trigonal HgB2C8N8 in P-3m1, #164, V_B^{×} center, 38-atom host supercell by DD-RSH-CAM (remark: doubtful) => computed largest energy gap near the Fermi level 4.709 eV
monoclinic Cu2ZnSnSeTe3 in Cm, #8 by r2SCAN => heat of formation -0.31 eV per atom